Calculated properties

GGA-PBEsol gives tetragonal CaYTiPt$_{2}$ (space group I$\bar{4}$m2) (on the lattice of CaScTiPt2) a density of states within about 0.2 eV of the Fermi level of 0.766 states/eV per atom, a Drude plasma energy (mean over directions) of 2.774 eV, a Drude plasma energy (in the basal plane) of 2.842 eV, a Drude plasma energy (along c) of 2.631 eV, a resistivity times mean free path, ρλ (mean over directions) of 17.16 10⁻¹⁶ Ω m² and a resistivity times mean free path, ρλ (in the basal plane) of 16.65 10⁻¹⁶ Ω m².

PET-MAD-S 1.6+D3(BJ) (machine-learned potential) predicts that Ta2O5 (space group Cmmm) (+3.6% shear strain between [100] and [010]) has an energy relative to the unstrained cell of 0.685 meV/atom and a shear stress of 0.454 GPa.

GGA-PBEsol gives NbWRu6Si4 (space group I4/mmm) a theoretical band gap of 0.00 eV.

PBEsol+D3(BJ) predicts that trigonal AlSnSe$_{3}$ (space group P$\bar{3}$1m) has a volume of 23.7 Å³ per atom.

TASK gives orthorhombic LiBiTi$_{2}$O$_{6}$ (space group Pmm2) (remark: doubtful) a mean electron effective mass of 1.48 electron masses.

DD-RSH-CAM predicts that chalcopyrite copper gallium diselenide (+0.8% uniaxial strain along [100]) has a theoretical band gap of 1.77 eV. Experimentally, unstrained CuGaSe2 (chalcopyrite, I-42d) has a band gap of 1.72 eV.

HISS gives Sr2Cd4AlInSi2 (space group C2) a theoretical band gap of 0.00 eV.

r²SCAN gives orthorhombic platinum silicide (space group Pnma) (+2% uniaxial strain along [001]) (remark: without LO-TO splitting) a highest zone-center phonon frequency of 405 cm⁻¹.

TPSS gives tetragonal Tl$_{2}$HgSiSe$_{4}$ (space group I$\bar{4}$2m) (+3% biaxial strain in the (100) plane, other dimensions held) a theoretical smallest direct gap of 1.161 eV.

GGA-PBEsol predicts that trigonal AgCu$_{3}$Al$_{2}$ (space group P3m1) has a density of states within about 0.2 eV of the Fermi level of 0.310 states/eV per atom, a Drude plasma energy (mean over directions) of 7.252 eV, a Drude plasma energy (in the basal plane) of 6.978 eV, a Drude plasma energy (along c) of 7.771 eV, a resistivity times mean free path, ρλ (mean over directions) of 9.359 10⁻¹⁶ Ω m² and a resistivity times mean free path, ρλ (in the basal plane) of 9.219 10⁻¹⁶ Ω m².

GGA-PBEsol predicts that hexagonal Zr$_{3}$Rh$_{2}$In$_{3}$ (space group P$\bar{6}$2m) has a bulk modulus of 131 GPa.

GGA-PBEsol predicts that monoclinic ordered Cs$_{0.75}$Rb$_{1.25}$Te (space group Pm) (remark: without LO-TO splitting) has a highest zone-center phonon frequency of 96 cm⁻¹.

r²SCAN gives zinc-blende ZnSe (space group F-43m) (+0.5% uniaxial strain along [110]) an energy relative to the unstrained cell of 0.115 meV/atom and a uniaxial stress, positive in tension of 0.415 GPa.

vdW-DF2 predicts that orthorhombic gold difluoride (space group Cmce) (-2% uniaxial strain along [001]) has a density of states within about 0.2 eV of the Fermi level of 0.623 states/eV per atom, an energy relative to the unstrained cell of 0.362 meV/atom and a uniaxial stress, positive in tension of -0.265 GPa.

HSE06 predicts that trigonal Fe$_{5}$Ge (space group P$\bar{3}$m1) has a volume of 12.6 Å³ per atom.

GGA-PBEsol gives rhombohedral B$_{7}$N$_{6}$Sb (space group R3m) a density of states within about 0.4 eV of the Fermi level of 0.066 states/eV per atom.

GGA-PBEsol gives orthorhombic CdMg$_{2}$Te$_{3}$ (space group Imm2) a static dielectric constant of 8.9.

GGA-PBEsol predicts that triclinic manganese orthovanadate (space group P$\bar{1}$) (remark: without LO-TO splitting) has a highest zone-center phonon frequency of 810 cm⁻¹.

PET-OMat-S (machine-learned potential) gives tetragonal SrPb$_{2}$Bi (space group P4/mmm) (+1.6% biaxial strain in the (110) plane) a volume of 33.3 Å³ per atom.

GGA-PBEsol predicts that LiClF4 (space group I-4) has a static dielectric constant of 5.3.

GGA-PBEsol predicts that orthorhombic LaZr$_{2}$Ga$_{2}$ (space group Fmmm) has a theoretical band gap of 0.00 eV.

GGA-PBEsol gives trigonal Ca$_{2}$LaO$_{3}$ (space group P$\bar{3}$m1) (remark: without LO-TO splitting) a highest zone-center phonon frequency of 470 cm⁻¹.

GGA-PBEsol predicts that CsK2ScP2O8 (space group P-3m1) has a formation energy of -2.63 eV per atom.

PET-MAD-S 1.6 (machine-learned potential) gives rhombohedral Nb$_{2}$AlC (space group R$\bar{3}$m) (+3% biaxial strain in the (0001) plane) an energy relative to the unstrained cell of 21.08 meV/atom and a mean in-plane stress, positive in tension of 7.699 GPa.

r²SCAN predicts that CaRhNiGe2 (space group I-4m2) has a density of 6.739 g/cm³, a mean distance to the nearest neighbour of 2.555 Å, a lattice constant a of 4.052 Å, a lattice constant c of 10.41 Å and a mean distance from the Ge site to its 5 nearest neighbours of 2.447 Å.

HSEsol+SOC predicts that orthorhombic K$_{3}$H$_{2}$F (space group Immm) (at 1.5 GPa) has a theoretical smallest direct gap of 5.101 eV.

HSE03 gives trigonal NbGaF$_{6}$ (space group P312) (-0.8% biaxial strain in the (0001) plane) a theoretical smallest direct gap of 3.947 eV.

GFN1-xTB (tight binding) predicts that tetragonal B$_{2}$PAs (space group P$\bar{4}$m2) (-3.6% uniaxial strain along [100], other dimensions held) has an energy relative to the unstrained cell of 19.18 meV/atom and a uniaxial stress, positive in tension of -14.19 GPa.

B1WC gives SrUO4 (space group R-3m) a theoretical band gap of 3.49 eV.

vdW-DF-cx predicts that tetragonal magnesium boron nitride (space group P4/mmm) (+1.5% biaxial strain in the (001) plane) (remark: doubtful: the gap is so narrow that the bands may be crossed or inverted) has a theoretical band gap of 0.05 eV.

HSE06 gives Zr4SnC2As (space group P-6m2) a theoretical band gap of 0.00 eV.

optB88-vdW predicts that rhombohedral HgMn$_{3}$S$_{2}$Te$_{2}$ (space group R3m) (on the lattice of HgZn3S2Te2) has a density of states within about 0.2 eV of the Fermi level of 0.547 states/eV per atom, a spin polarisation near the Fermi level of -42.33 % and a largest spin moment on one atom of 4.242 μB.